Calculated properties

r2SCAN meta-GGA run on quartz-type germanium dioxide, Va_{O}, charge 0 (remark: such values missed their lab check) finished: initial-state Ge 2p BE shift vs. pristine bulk (one atom, 1.4 Å from defect center) = 0.15 eV, initial-state Ge 2p BE shift vs. pristine bulk (one atom, 1.5 Å from defect center) = 0.16 eV, initial-state O 1s BE shift vs. pristine bulk (one atom, 2.5 Å from defect center) = -0.05 eV, initial-state O 1s BE shift vs. pristine bulk (one atom, 2.6 Å from defect center) = 0.02 eV, initial-state O 1s BE shift vs. pristine bulk (one atom, 2.7 Å from defect center) = -0.04 eV, initial-state O 1s core-level binding-energy shift relative to the perfect crystal (single atom 2.8 Å from the defect center, lower value of the 2 inequivalent sites at that distance) = -0.21 eV
r2SCAN meta-GGA run on zinc-blende Si₀.₅Ge₀.₅ (F4̄3m, cubic), Bᵢ, an ordered alloy, charge -1 (remark: such values missed their lab check; one k-point can split like atoms by about 0.3 eV) finished: initial-state Ge 2p BE shift vs. pristine bulk (one atom, 1.0 Å from defect center) = -0.53 eV, initial-state Ge 2p core-level shift (CLS) in binding energy vs. pristine bulk, mean over 2 atoms 3.4 Å from the defect centre = -0.21 eV, initial-state Ge 2p core-level shift (CLS) in binding energy vs. pristine bulk, mean over 2 atoms 3.7 Å from the defect centre = -0.11 eV, initial-state Ge 2p BE shift vs. pristine bulk (one atom, 3.9 Å from defect center) = -0.17 eV, initial-state Ge 2p core-level binding-energy shift relative to the perfect crystal (single atom 4.2 Å from the defect center, lower value of the 2 inequivalent sites at that distance) = -0.55 eV, Ge 2p BE(defective) − BE(pristine), initial state only, single atom, higher-valued of 2 kinds of site at 4.2 Å from the defect centre = -0.36 eV
r2SCAN meta-GGA run on germanium, P_{Ge}–Fᵢ center, at the measured lattice, charge 0 (remark: such values missed their lab check; one k-point can split like atoms by about 0.3 eV) finished: initial-state Ge 2p BE shift vs. pristine bulk (one atom, 0.3 Å from defect center) = 0.26 eV, initial-state Ge 2p core-level shift (CLS) in binding energy vs. pristine bulk, mean over 3 atoms 2.5 Å from the defect centre = -0.12 eV, initial-state Ge 2p core-level shift (CLS) in binding energy vs. pristine bulk, mean over 3 atoms 3.9 Å from the defect centre = 0.42 eV, initial-state Ge 2p core-level shift (CLS) in binding energy vs. pristine bulk, mean over 3 atoms 4.1 Å from the defect centre = -0.10 eV, initial-state Ge 2p BE shift vs. pristine bulk (one atom, 4.6 Å from defect center) = 0.09 eV, initial-state Ge 2p core-level shift (CLS) in binding energy vs. pristine bulk, mean over 3 atoms 4.8 Å from the defect centre = -0.13 eV